Simulation summary

PBE predicts that Co5B2P (space group I4/mcm) has a volume of 9.2 Å³ per atom.